## MnNi₂Al₃ [P4/mmm, #123]
PBEsol results
net moment: 0.33 μB per atom

## Pt₁₀NiPd [Cm, #8]
r2SCAN results
net moment: 0.26 μB per atom

## Fe₆Co, thin (112̄0)-oriented layer, about 10 Å thick ({321} on the underlying cubic axes)
HSE12s results
net moment: 2.88 μB per atom

## RuIr2Co [I4/mmm], (100) surface, 5.6 Å film
N12 results
remark: doubtful: the cells may be in different spin or electronic states, so their differences needn't come from the stated change
net moment: 0.02 μB per atom

## (101) Mn₂GeSe₄ surface [I4̄2m, #121], 5.1 Å film
PBEsol results
remark: not the ground state
net moment: 1.43 μB per atom

## (100) Fe₃Co surface [P4/nmm, #129], 8.4 Å film
EV93 results
net moment: 2.52 μB per atom

## Co₃Ni₅ [P2/m, #10]
SCAN+rVV10 results
net moment: 1.13 μB per atom

## Ni4Co8PdPt3 [P3m1]
PBEsol results
net moment: 1.09 μB per atom